Computed values

Crystal & Space group & Case & Functional & Remark & Highest optical phonon frequency at Γ [cm⁻¹] \\
\hline
CdSe$_{4}$Sn$_{3}$ & No. 123 & strained +3% in shear between [100] and [001] & DFT (PBEsol) & without LO-TO splitting & 147 \\
F$_{8}$SiSr$_{2}$ & No. 12 & under uniaxial strain of +3% in the [001] direction & DFT (r2SCAN) & without LO-TO splitting & 801 \\
Al$_{2}$GeN$_{4}$Zn & No. 82 & - & PET-OMAD-S (machine-learned potential) & without LO-TO splitting & 719 \\
MnSiO3 & R-3 & +0.8% biaxial strain in the (0001) plane & DFT (r2SCAN) & without LO-TO splitting & 784 \\
silver bismuth disulfide & No. 115 & - & DFT (r2SCAN) & without LO-TO splitting & 234 \\
Ge$_{4}$Pb$_{3}$Si & No. 160 & - & PET-OMAD-S (machine-learned potential) & without LO-TO splitting & 386 \\
KLa2TaS4O2 & P-1 & - & MACE-MPA-0 (machine-learned potential) & without LO-TO splitting & 622 \\
Ba$_{2}$GaNbO$_{6}$ & No. 225 & under biaxial strain of +1.5% in the (111) plane & r²SCAN+D3(BJ)-ATM & without LO-TO splitting & 751 \\